DFT results

crystal	space group	system	theory	remark	result
GaAl4P4As	Cm	(010) surface, 7.8 Å film	WC	-	E_vac − E_CBM 4.18 eV
Al3 Cu2 Ni1 Zr3	P31m	-	N12-SX	-	electronic DOS in a window of about ±0.4 eV centered on the Fermi energy 0.386 states/eV per atom
Cr1 Mo2	P-3m1	(0001) slab, 13.2 Å thick film	MACE-MPA-0 (machine-learned potential)	-	specific surface energy 3.07 J/m^2
Au1 In1 La1 Sr1	F-43m	lanthanum-site barium (BaLa), sublattice concentration 1/8	HSE06	-	electronic DOS in a window of about ±0.4 eV centered on the Fermi energy 0.573 states/eV per atom
Au1 Ca1 Sr2	Cmcm	calcium-site yttrium (YCa), sublattice concentration 1/6	OFR2	-	substitution energy 0.44 eV
C5 Nb1 Si2 Ti2	P3m1	-	PBEsol	-	electronic DOS in a window of about ±0.4 eV centered on the Fermi energy 0.314 states/eV per atom
SrMn2F6	C2/m	-	r2SCAN	not the ground state	magnetization M 1.11 μ_B/atom
B3 Ru2	P63/mmc	-	PBEsol	-	electronic DOS in a window of about ±0.4 eV centered on the Fermi energy 0.205 states/eV per atom